{"compound": "aminated m-HfO2(001) with 3.8 bridging NH2/nm² and 3.8 bridging OH/nm²", "system": "surface Hf atom (bonded to 5 O and N, and to O of the adsorbate; 1.2 Å below the adsorbate-free surface's top heavy atom) beside reacted hexafluoroacetylacetone (enol) (split into C5HF6O2 (on Hf) and H (on O)), coverage 0.95 per nm²", "method": "r2SCAN ΔSCF on r2SCAN+rVV10 geometries", "remark": "its lab check passed, but had no case like this; the surface is metastable, as it has a lower form; other products may be lower; less sure for a transition metal in a compound", "ΔE_B(Hf 4f7/2) relative to the substrate line [eV]": 0.26, "initial-state component of the Hf 4f7/2 binding energy shift with respect to the substrate line [eV]": 0.15, "final-state term of ΔE_B(Hf 4f7/2) relative to the substrate peak [eV]": 0.11}